{"compound": "Pt/a-HfO2/Pt junction with (111)-oriented electrodes", "system": "Pt atom (bonded to 1 O at 2.03 Å and 9 Pt at 2.70 to 3.00 Å; in the electrode's outer plane) in a stack", "method": "LAK ΔSCF on r2SCAN geometries", "remark": "atoms' shifts narrowly missed their lab check; one small model of the interface; the stack has a lower, rebuilt form", "core-level Pt 4f binding-energy shift (relative to the mean line inside the electrode) [eV]": 0.45}
{"compound": "Pt/a-SiO2/Pt junction with (111)-oriented electrodes", "system": "Pt atom (bonded to 1 O at 2.17 Å and 8 Pt at 2.63 to 2.93 Å; in the electrode's outer plane) in a stack", "method": "r2SCAN ΔSCF", "remark": "atoms' shifts narrowly missed their lab check; one small model of the interface; the stack has a lower, rebuilt form", "core-level Pt 4f binding-energy shift (relative to the mean line inside the electrode) [eV]": 0.04}